| crystal | case | functional | remark | result |
|---|---|---|---|---|
| otherwise H-covered GaN(0001) | reaction N2H4(g) + Cl* → N2H3* + HCl(g) (exchange with a surface group; the molecule's H atom bonds to the surface group's Cl atom, and the rest of the molecule stays on the surface) at a surface Ga atom, H on three top atoms in four, a neighbouring Ga bears H, 1.05 nm² cell | r²SCAN+rVV10 | not checked against measurements | precursor-state adsorption energy before reaction (negative = bound) -2.54 eV; reaction energy ΔE, separated reactants → separated products -0.20 eV |
| surface step NH3* + I* → NH2* + HI* on the Ni/Si-terminated (010) surface of NiSi, indexed with axes b < a < c | - | RPBE//rev-vdW-DF2 | - | barrier height from the separately adsorbed reactants 1.47 eV |
| the gas-phase dissociative electron attachment e⁻ + GaBr3(NHMe2) → GaBr2(NHMe2)⁻ + Br | - | CCSD(T)//ωB97X-D3(BJ) | not checked against measurements | thermodynamic threshold energy at 0 K 1.52 eV |
| hydrogen transfer to the surface (SiHCl3* → SiCl3* + H*) on Si-terminated C54-TiSi2(111) with an initial I adatom density of 5.9 nm⁻² | 1.36 nm² cell | rev-vdW-DF2 | the layer has a lower arrangement that the search missed; the barrier may be too high, as the path starts above the reactants' lowest state; the surface itself rearranges; the layer rearranges into a higher form than its reference, and a lower one may exist | stretched Si-H bond length in the TS geometry (bond breaking) 1.60 Å; magnitude of the TS imaginary frequency with the slab atoms held fixed 103 1/cm; Q_ads^TS (Bader, net) -0.32 e; zero-point energy correction to the forward activation energy -0.05 eV |